Computed values

[r2SCAN] La₂YGa₄ (Immm): lanthanum site moment = 0.16 Bohr magnetons